Q: What does PBEsol+DMFT give for the (100) surface of YMnPdSi2 [I-4m2] (6.0 Å film)?
A: The max. long-lived d moment (PM state) is 3.441 Bohr magnetons and the maximum short-time (τ = 0) d-shell moment is 3.593 Bohr magnetons.

Task: estimate the MGGAC result for the (110) surface of TaWCr2 [Fm-3m] (6.4 Å film).
Answer: theoretical band gap E_g 0.0 eV

Task: estimate the r²SCAN result for the (001) surface of Ta10Nb [C2/m] (7.1 Å film).
Answer: mean nearest-neighbour distance 2.742 Å, film thickness measured between the outermost atomic centers 6.050 Å and minimum nearest-neighbour distance 2.706 Å

Q: What does HSE06 give for the (100) surface of MgZn2Se2Te [Imm2] (8.3 Å film)?
A: The mean nearest-neighbour distance is 2.475 Å, the film thickness measured between the outermost atomic centers is 7.052 Å and the minimum nearest-neighbour distance is 2.402 Å.

Q: What does r²SCAN give for the (10-10) surface of Mg2Ga [P63/mmc] (10.8 Å film)?
A: The work function is 3.9 eV.

Task: estimate the HSE06 result for ZnAg [Fd-3m].
Answer: near-Fermi-level density of states (DOS, window half-width ≈ 0.4 eV) 0.229 states/eV per atom

Task: estimate the BLYP result for the (001) surface of ScHf4N4 [I4/m] (4.5 Å film).
Answer: near-Fermi-level density of states (DOS, window half-width ≈ 0.2 eV) 0.385 states/eV per atom

Q: What does GGA-PBEsol give for the (010) surface of PtSeTe [P21/m] (7.8 Å film)?
A: The mean nearest-neighbour distance is 2.490 Å, the film thickness measured between the outermost atomic centers is 6.048 Å and the minimum nearest-neighbour distance is 2.381 Å.